First-principles data

According to r2SCAN+rVV10, intermetallic K2Ba (space group P63/mmc) (remark: the magnetic order is undecided) has a net magnetic moment μ of 0.09 μ_B/atom.
According to r2SCAN, thallium cadmium oxide (Tl2CdO2) (space group P-3m1) has a net magnetic moment μ of 0.00 μ_B/atom.
According to HSE06+D3, chromium indium tin arsenide (CrIn2SnAs4) (space group I-42m) (remark: the magnetic order is undecided) has a net magnetic moment μ of 0.50 μ_B/atom.
At the r2SCAN level, Ba24LaO25 (space group R-3m) shows a net magnetic moment μ of 0.00 μ_B/atom.
At the r2SCAN level, intermetallic Sc5RhPd3Cu (space group P4/nmm) (remark: the magnetic order is undecided) shows a net magnetic moment μ of 0.00 μ_B/atom.
According to r2SCAN, intermetallic Cu24Al7Sn (space group Fm-3m) has a net magnetic moment μ of 0.00 μ_B/atom.
According to r2SCAN, titanium tungsten beryllium silicide (Ti3W3Be4Si2) (space group Amm2) has a net magnetic moment μ of 0.00 μ_B/atom.
According to r2SCAN, Mg9 P20 Pd1 Si10 (space group I-4) has a net magnetic moment μ of 0.05 μ_B/atom.